DFT results

r²SCAN run on orthorhombic Ba₃Sn₂Ge₂ in No. 71 finished: average partial charge on barium by Bader partitioning = 1.18 e, average partial charge on tin by Bader partitioning = -0.92 e, average partial charge on germanium by Bader partitioning = -0.84 e
r²SCAN run on orthorhombic Co₂NiGa₂ in No. 63 finished: plasma frequency ωp = 5.28 eV, vF,rms = 5.09 ×10⁵ m/s, product of resistivity and mean free path = 10.4 ×10⁻¹⁶ Ω m², lowest Drude plasma frequency = 4.79 eV, highest plasma frequency ωp in any direction = 5.67 eV, ρ × λ (best axis) = 8.63 ×10⁻¹⁶ Ω m²
r²SCAN run on trigonal Y₃Zn₂Al in No. 164 finished: ΔEf = -0.41 eV per atom
r²SCAN run on Ba2MgPt3Ga4 in P-4m2 finished: average atomic basin volume of barium from Bader analysis = 24.9 Å³, average atomic basin volume of magnesium from Bader analysis = 7.4 Å³, average atomic basin volume of platinum from Bader analysis = 28.2 Å³, average atomic basin volume of gallium from Bader analysis = 19.1 Å³